First-principles data

optB88-vdW//rev-vdW-DF2 run on N2H4* decomposition to NH2NH* + H* over Ir(111) in the presence of coadsorbed ethylcyclopentadienyl (EtCp) at 1.2 nm⁻², 1.61 nm² surface supercell (remark: the same calculation in rev-vdW-DF2 missed its lab check on clean surfaces' barriers; any barrier to entering the layer is left out) finished: transition-state energy referenced to the vapour-phase reactant = -0.60 eV